{"formula": "monoclinic InSb₃Se₆", "sg": "Cm", "case": "neutral v(Se) (site 5 of 6), calculated in a cell of 30 atoms", "xc": "PBE+D3(BJ)", "average outward movement of the atoms coordinating the defect site [Å]": -0.152, "largest host-atom relaxation distance [Å]": 0.160}
{"formula": "orthorhombic gallium aluminum nitride (Ga₂AlN₃)", "sg": "Imm2", "case": "(0 1 0) slab, 4.8 Å thick", "xc": "PBE", "IP [eV]": 5.35}
{"formula": "ordered Si₀.₇₅Ge₀.₂₅C", "case": "sheet", "xc": "PET-MAD-S 1.6 (machine-learned potential)", "formation energy per atom [eV/atom]": 0.37}
{"formula": "tetragonal tantalum carbide (TaC)", "sg": "I4/mmm", "case": "neutral Oᵢ, biaxial ε_∥ = -2% on (001), 32 atoms/cell", "xc": "PBE", "largest host-atom relaxation distance [Å]": 0.341}
{"formula": "trigonal SnSTe", "sg": "P3m1", "case": "sheet, 4 ML", "xc": "vdW-DF-cx", "WF [eV]": 5.57}
{"formula": "(0 0 1) pyrite-type OsS₂ surface", "case": "5.6 Å thick", "xc": "r²SCAN", "IP [eV]": 5.05}
{"formula": "monoclinic Sb₄AsTe₄Br", "sg": "Cm", "case": "sheet, 2 ML", "xc": "HSE06", "remark": "doubtful", "electron affinity [eV]": 5.00}
{"formula": "monoclinic tantalum vanadium carbide (Ta₂VC₃)", "sg": "C2/c", "case": "(0 1 0) slab, 13.9 Å thick", "xc": "PBE", "density of states within about 0.2 eV of the Fermi energy [states/eV per atom]": 0.411}
{"formula": "rhombohedral Pt₃Te₅Se", "sg": "R3", "case": "neutral v(Te) (site 2 of 3), 36-atom supercell, referenced to the pure elements", "xc": "PBE", "defect formation energy [eV]": 1.42}
{"formula": "orthorhombic Ga₅AlAsSb₅", "sg": "Pmm2", "case": "neutral Ga(Sb) (site 5 of 5), calculated in a cell of 24 atoms", "xc": "PBEsol", "average outward movement of the atoms coordinating the defect site [Å]": -0.135, "largest host-atom relaxation distance [Å]": 0.138}
{"formula": "AgCu3O2", "case": "(0001) film, about 12 Å thick (on the ordered crystal's own axes), with Se for the outermost O", "xc": "LDA", "IP [eV]": 5.26}
{"formula": "orthorhombic platinum palladium silicide (PtPdSi₂)", "sg": "Pmn2₁", "case": "(1 0 0) slab, 3.6 Å thick", "xc": "PBE", "E_surf [J/m2]": 1.13}
{"formula": "monoclinic GeBiSbTe₄", "sg": "C2/m", "case": "sheet, 2 ML", "xc": "optB86b-vdW", "IP [eV]": 4.85}
{"formula": "monoclinic ordered PbGeSe₁.₅Te₁.₅", "sg": "Cm", "xc": "r²SCAN", "calculated E_gap [eV]": 0.00}
{"formula": "Hf3CN2", "sg": "C2/m", "case": "neutral Hf vacancy (site 1 of 2), 30-atom cell", "xc": "PBEsol", "density of states within about 0.4 eV of the Fermi energy [states/eV per atom]": 0.205}
{"formula": "(101̄0) hcp Ag surface", "case": "14.9 Å thick", "experiment": "Ag (Fm-3m): work function = 4.7 eV (mean of literature values)", "xc": "r²SCAN", "WF [eV]": 4.34}
{"formula": "(1 1 0) Zn₂SiO₄-II surface", "case": "7.5 Å thick", "xc": "PBE", "IP [eV]": 7.65}
{"formula": "HgCd3S3Se", "sg": "P3m1", "case": "neutral Cd vacancy (next to 4 S), 32-atom cell, from the pure elements", "xc": "MACE-MPA-0+D3(BJ) (machine-learned potential)", "defect formation energy [eV]": 2.83}
{"formula": "ZrVZn", "sg": "Imma", "xc": "LDA", "density of states within about 0.4 eV of the Fermi energy [states/eV per atom]": 1.157}
{"formula": "monoclinic tungsten phosphide (WP₂)", "sg": "C2/m", "case": "(1 0 0) slab, 7.4 Å thick", "xc": "PBE", "density of states within about 0.2 eV of the Fermi energy [states/eV per atom]": 0.546}
{"formula": "RuCuAl", "sg": "Fmmm", "case": "neutral Ru-on-Cu antisite, 24-atom cell", "xc": "PBEsol", "density of states within about 0.4 eV of the Fermi energy [states/eV per atom]": 0.616}
{"formula": "(0 0 1) scheelite-type BaWO₄ surface", "case": "6.5 Å thick", "xc": "PBE", "⟨d_NN⟩ [Å]": 1.955, "z_max − z_min of the slab's atomic positions [Å]": 5.008, "shortest interatomic contact [Å]": 1.783}
{"formula": "SrPd2AsP", "sg": "I4mm", "case": "neutral As-on-P antisite, 25-atom cell", "xc": "r²SCAN", "density of states within about 0.4 eV of the Fermi energy [states/eV per atom]": 0.399}
{"formula": "tetragonal intermetallic Ag₂CuAl", "sg": "I4̄m2", "xc": "EAM (force field)", "B_0 [GPa]": 123}